Simulation summary

With r²SCAN+rVV10, we obtain for CrNi14Cu (P4/mmm, no. 123) a DOS within ~0.4 eV of E_F of 1.157 states/eV per atom, a spin polarization near the Fermi level of -47.30 % and a maximum atom-resolved spin moment of 2.618 μ_B.

With r²SCAN+SOC, we obtain for Y3MoC3 (Cmcm, no. 63) a DOS within ~0.4 eV of E_F of 0.408 states/eV per atom.

With r²SCAN, we obtain for Au substituting for Ni (next to 12 Ni) in Ru2Ni3Cu2 (R-3m) (16.7% Au) a DOS within ~0.4 eV of E_F of 0.992 states/eV per atom, a spin polarization near the Fermi level of -36.08 % and a maximum atom-resolved spin moment of 0.838 μ_B.

Calculations on a neutral V_S center (next to 2 Cd and 4 Sn) in Cd4SnS5 (I4/mmm, no. 139) (simulation box of 50 atoms) with PBEsol yield a DOS within ~0.4 eV of E_F of 0.107 states/eV per atom.

With HSE06, we obtain for a Nb_Ta center (next to 5 As, 3 P and 3 Ta) in Ta3MoAs4P4 (Cm, no. 8) (1 in every 9 substituted) a DOS within ~0.4 eV of E_F of 0.218 states/eV per atom.

Calculations on Ge substituting for Al (next to 6 Al, 4 Pt and 4 Rh) in RhPtNiAl3 (P4mm) (1 in 12) with r²SCAN yield a DOS within ~0.4 eV of E_F of 0.389 states/eV per atom.

Calculations on As substituting for Te (site 1 of 4) in TaMoSe2Te2 (P3m1) (1 in 12) with rVV10 yield a DOS within ~0.4 eV of E_F of 0.638 states/eV per atom and a spin polarization near the Fermi level of -1.05 %.

Calculations on a Se_As center (site 2 of 3) in In5AlN3As3 (Cm, no. 8) (1 in every 9 substituted) with r²SCAN yield a DOS within ~0.4 eV of E_F of 0.087 states/eV per atom.